Simulation summary

BaSr2FeO5 (Immm), spins alternating (001) planes
functional: SCAN+rVV10
remark: doubtful: it includes the strain energy of another functional's geometry
ΔE relative to the FM-initialized calculation: 51.89 meV per Fe atom

AuZnAs (P-42m)
functional: MACE-MPA-0 (machine-learned potential)
vt (polycrystal): 0.899 km s⁻¹
θD^el: 112.2 K